* Ge5Sn (I-4m2): DFT-r2SCAN theoretical density 5.381 g/cm³, mean nearest-neighbor separation 2.505 Å, cell parameter a 4.119 Å, unit cell dimension c 17.53 Å, avg. NN distance at the Sn site (4 neighbors) 2.609 Å
* Ag$_{2}$CdGeSe$_{2}$Te$_{2}$ (Fmm2, orthorhombic): DFT-PBEsol theoretical density 5.955 g/cm³, mean nearest-neighbor separation 2.546 Å, cell parameter a 8.520 Å, unit-cell parameter b 8.752 Å, unit cell dimension c 12.18 Å, avg. NN distance at the Ge site (4 neighbors) 2.513 Å
* Cs$_{2}$LiInF$_{6}$ (P$\bar{3}$m1, trigonal): DFT-r2SCAN theoretical density 4.533 g/cm³, mean nearest-neighbor separation 2.283 Å, cell parameter a 6.306 Å, unit cell dimension c 5.335 Å, avg. NN distance at the In site (6 neighbors) 2.078 Å
* Ta$_{3}$FeRh$_{2}$ (P4/mmm, tetragonal): DFT-r2SCAN theoretical density 14.77 g/cm³, mean nearest-neighbor separation 2.703 Å, cell parameter a 2.881 Å, unit cell dimension c 10.90 Å, avg. NN distance at the Ta site (14 neighbors) 2.902 Å
* LaO6RuSr2 (R-3): DFT-HSE06 (remark: not the ground state) theoretical density 5.790 g/cm³, mean nearest-neighbor separation 2.104 Å, cell parameter a 6.004 Å, unit cell dimension c 14.09 Å, average distance d$_{avg}$ from Sr to the 9 nearest atoms 2.816 Å
* FrRbCuAgTe$_{2}$ (C2/m, monoclinic): DFT-HSE06 theoretical density 5.744 g/cm³, mean nearest-neighbor separation 3.055 Å, cell parameter a 23.77 Å, unit-cell parameter b 4.674 Å, unit cell dimension c 8.137 Å, conventional unit-cell parameter β 109.9 °
* MgSc$_{3}$Pt$_{2}$ (P4/mmm, tetragonal): DFT-r2SCAN theoretical density 7.905 g/cm³, mean nearest-neighbor separation 2.874 Å, cell parameter a 3.391 Å, unit cell dimension c 10.04 Å, avg. NN distance at the Pt site (14 neighbors) 3.071 Å
* RbAgSe (P4/nmm): DFT-HSE06 theoretical density 5.273 g/cm³, mean nearest-neighbor separation 3.033 Å, cell parameter a 4.654 Å, unit cell dimension c 7.919 Å, avg. NN distance at the Ag site (4 neighbors) 2.815 Å